{"compound": "unimolecular decomposition of HCNH(g) to HNC(g) and H(g)", "system": "parent molecule: iminomethyl radical", "method": "B2GP-PLYP-D3(BJ)//ωB97X-D3(BJ)", "remark": "not checked against measurements", "BDE(0 K) [eV]": 1.36}
{"compound": "the gas-phase dissociation MoF5Cl → MoF5 + Cl", "method": "CCSD(T)//ωB97X-D3(BJ)", "remark": "not checked against measurements; some of this molecule's thresholds have a large triples correction", "BDE(0 K) [eV]": 2.03}
{"compound": "the gas-phase dissociation FeCl2(CO)3 → FeCl2(CO)2 + CO", "method": "PBE0-D3(BJ)//ωB97X-D3(BJ)", "remark": "not checked against measurements; a ground state's spin is unsure", "BDE(0 K) [eV]": 0.18}
{"compound": "unimolecular decomposition of BO2(g) to BO(g) and O(g)", "method": "r2SCAN-D4//ωB97X-D3(BJ)", "remark": "not checked against measurements", "BDE(0 K) [eV]": 5.79}
{"compound": "gas-phase dissociation InCl2(OSiMe3) → InCl(OSiMe3) + Cl", "method": "ωB97M-V//ωB97X-D3(BJ)", "remark": "not checked against measurements", "BDE(0 K) [eV]": 3.78}
{"compound": "gas-phase dissociation Ir(Me-amd)(C2H4)2 → Ir(C2H4)2 + Me-amd", "system": "Me-amd: N,N'-dimethylacetamidinato", "method": "ωB97M-V//ωB97X-D3(BJ)", "remark": "not checked against measurements", "BDE(0 K) [eV]": 3.41}
{"compound": "unimolecular decomposition of AlHI2(g) to AlHI(g) and I(g)", "method": "CCSD(T)//ωB97X-D3(BJ)", "remark": "not checked against measurements", "BDE(0 K) [eV]": 3.45}
{"compound": "Ru + NH2 dissociation channel of the isolated Ru(NH2) molecule", "method": "ωB97M-V//ωB97X-D3(BJ)", "remark": "not checked against measurements; an atom's spin-orbit lowering may be too small", "BDE(0 K) [eV]": 2.82}
{"compound": "the gas-phase dissociation FeCpH → FeH + Cp", "method": "r2SCAN-D4//ωB97X-D3(BJ)", "remark": "not checked against measurements", "BDE(0 K) [eV]": 3.68}
{"compound": "unimolecular decomposition of BH3(AsH3)(g) to BH2(AsH3)(g) and H(g)", "method": "ωB97M-V//ωB97X-D3(BJ)", "remark": "not checked against measurements", "BDE(0 K) [eV]": 4.10}
{"compound": "gas-phase dissociation Si(NHMe) → Si + NHMe", "method": "CCSD(T)//ωB97X-D3(BJ)", "remark": "not checked against measurements", "BDE(0 K) [eV]": 4.15}
{"compound": "gas-phase dissociation toluene → CH2Ph + H", "method": "B2GP-PLYP-D3(BJ)//ωB97X-D3(BJ)", "remark": "not checked against measurements; spin-contaminated", "BDE(0 K) [eV]": 3.88}